First-principles data

[optB88-vdW on rev-vdW-DF2 geometries] bare (10-10)-oriented AlN surface, ordered monolayer of the phosphonic acid C18H39O3P (R-PO(OH)2 → RPO3H* + H*, R = octadecyl, H* on a surface anion) (remark: not checked against measurements; a small difference, which magnifies errors; at one density or more, protons moved, so the layer isn't quite the equation's product): reaction energy per added molecule (on going from 2.59 to 3.24 per nm², negative if favourable) = -8.9 eV
[BEEF-vdW on rev-vdW-DF2 geometries] clean W(110), ordered monolayer of the carboxylic acid C13H26O2 (R-COOH → RCOO* + ½ H2, R = dodecyl) (remark: not checked against measurements; a small difference, which magnifies errors; at one density or more, a carboxylate has bent over, and binds through its carbon too): reaction energy per added molecule (on going from 4.04 to 4.72 per nm², negative if favourable) = -0.4 eV
[rev-vdW-DF2] clean Co(0001), ordered monolayer of the thiol C11H22S (R-SH → RS* + ½ H2, R = undec-10-enyl) (remark: not checked against measurements; a small difference, which magnifies errors): reaction energy per added molecule (on going from 3.81 to 4.76 per nm², negative if favourable) = -2.5 eV, reaction energy per added molecule (on going from 4.76 to 5.44 per nm², negative if favourable) = -2.4 eV
[r²SCAN+rVV10 on rev-vdW-DF2 geometries] 4H-SiC(0001), with one OH on each top Si atom, ordered monolayer of the aminosilane C8H21NSi (O-H* + R-SiMe2(NMe2) → O-SiMe2R* + HNMe2, R = butyl) (remark: not checked against measurements; on the hexagonally stacked one of this polytype's two terraces; a small difference, which magnifies errors): reaction energy per added molecule (on going from 2.04 to 2.44 per nm², negative if favourable) = 0.4 eV
[optB88-vdW on rev-vdW-DF2 geometries] bare rutile SnO2(110), ordered monolayer of the thiol C11H24S (R-SH → RS* + H*, R = undecyl, H* on a surface anion) (remark: not checked against measurements; sensitive to the slab's thickness; a small difference, which magnifies errors): reaction energy per added molecule (on going from 2.33 to 3.11 per nm², negative if favourable) = -2.7 eV, reaction energy per added molecule (on going from 3.11 to 4.66 per nm², negative if favourable) = -1.3 eV
[r²SCAN+rVV10 on rev-vdW-DF2 geometries] bare tetragonal SrTiO3(001), SrO-ended, ordered monolayer of the sulfonic acid C6H6O3S (R-SO3H → RSO3* + H*, R = phenyl, H* on a surface anion) (remark: not checked against measurements; a small difference, which magnifies errors): reaction energy per added molecule (on going from 2.20 to 3.30 per nm², negative if favourable) = -3.1 eV
[rev-vdW-DF2] bare Pd(111), ordered monolayer of the phosphonic acid C4H11O3P (R-PO(OH)2 → RPO3H* + ½ H2, R = butyl) (remark: not checked against measurements; r2SCAN+rVV10's magnetism here may be an artefact; a small difference, which magnifies errors): reaction energy per added molecule (on going from 3.81 to 4.36 per nm², negative if favourable) = -0.6 eV, reaction energy per added molecule (on going from 4.36 to 5.09 per nm², negative if favourable) = -0.5 eV
[rev-vdW-DF2] bare CoSi2(111), ending in a Si-Co-Si trilayer, ordered monolayer of the thiol C8H18S (R-SH → RS* + ½ H2, R = octyl) (remark: not checked against measurements; a small difference, which magnifies errors): reaction energy per added molecule (on going from 3.28 to 4.10 per nm², negative if favourable) = -1.4 eV, reaction energy per added molecule (on going from 4.10 to 5.47 per nm², negative if favourable) = 0.7 eV
[rev-vdW-DF2] clean Ni(111), ordered monolayer of the carboxylic acid C13H26O2 (R-COOH → RCOO* + ½ H2, R = dodecyl) (remark: not checked against measurements; a small difference, which magnifies errors): reaction energy per added molecule (on going from 3.85 to 4.81 per nm², negative if favourable) = -1.8 eV, reaction energy per added molecule (on going from 4.81 to 5.50 per nm², negative if favourable) = -1.4 eV
[BEEF-vdW on rev-vdW-DF2 geometries] bare Cu(110), ordered monolayer of the phosphonic acid C18H39O3P (R-PO(OH)2 → RPO3H* + ½ H2, R = octadecyl) (remark: not checked against measurements; a thicker slab binds a little more weakly; a small difference, which magnifies errors): reaction energy per added molecule (on going from 3.19 to 3.72 per nm², negative if favourable) = -2.4 eV, reaction energy per added molecule (on going from 3.72 to 4.46 per nm², negative if favourable) = -2.1 eV
[rev-vdW-DF2] clean Rh(111), ordered monolayer of the phosphonic acid C6H2F5O3P (R-PO(OH)2 → RPO3H* + ½ H2, R = pentafluorophenyl) (remark: not checked against measurements; a small difference, which magnifies errors): reaction energy per added molecule (on going from 2.68 to 3.22 per nm², negative if favourable) = -2.3 eV, reaction energy per added molecule (on going from 3.22 to 4.02 per nm², negative if favourable) = -2.5 eV
[BEEF-vdW on rev-vdW-DF2 geometries] clean wurtzite ZnO(10-10), ordered monolayer of the thiol C18H38S (R-SH → RS* + H*, R = octadecyl, H* on a surface anion) (remark: not checked against measurements; a small difference, which magnifies errors): reaction energy per added molecule (on going from 3.98 to 4.47 per nm², negative if favourable) = -1.3 eV
[optB88-vdW on rev-vdW-DF2 geometries] bare (110)-oriented NiAl surface, ordered monolayer of the alcohol C12H26O (R-OH → RO* + ½ H2, R = dodecyl) (remark: not checked against measurements; a small difference, which magnifies errors): reaction energy per added molecule (on going from 3.46 to 4.33 per nm², negative if favourable) = -3.0 eV
[optB88-vdW on rev-vdW-DF2 geometries] bare monoclinic ZrO2(001) substrate, ordered monolayer of the sulfonic acid C4H10O3S (R-SO3H → RSO3* + H*, R = butyl, H* on a surface anion) (remark: not checked against measurements; the surface may rebuild to a lower form; a small difference, which magnifies errors; at one density or more, includes a rearrangement of the surface): reaction energy per added molecule (on going from 2.48 to 3.73 per nm², negative if favourable) = -3.1 eV
[rev-vdW-DF2] clean rutile TiO2(110), ordered monolayer of the carboxylic acid C12H24O3 (R-COOH → RCOO* + H*, R = 11-hydroxyundecyl, H* on a surface anion) (remark: not checked against measurements; sensitive to the slab's thickness; a small difference, which magnifies errors; at one density or more, not every molecule is bonded to the surface; at one density or more, protons moved, so the layer isn't quite the equation's product): reaction energy per added molecule (on going from 3.49 to 5.23 per nm², negative if favourable) = -1.9 eV
[BEEF-vdW on rev-vdW-DF2 geometries] Si(111), with one OH on each top Si atom, ordered monolayer of the aminosilane C8H21NSi (O-H* + R-SiMe2(NMe2) → O-SiMe2R* + HNMe2, R = butyl) (remark: not checked against measurements; a small difference, which magnifies errors): reaction energy per added molecule (on going from 2.23 to 2.61 per nm², negative if favourable) = -0.7 eV, reaction energy per added molecule (on going from 2.61 to 3.13 per nm², negative if favourable) = 1.9 eV